Simulation summary

At the r²SCAN level, He diffusing interstitially in ruthenium(IV) oxide [P4_2/mnm, No. 136] (highest saddle point on the [001] migration path, He adjacent to 4 O and 4 Ru) (remark: run without spin, though r2SCAN would give the crystal moments) shows a closest He-O contact of 1.94 angstrom, a closest He-Ru contact of 2.42 angstrom, a He offset from the nearest ideal O position of 1.80 angstrom and a helium hopping distance of 1.56 angstrom.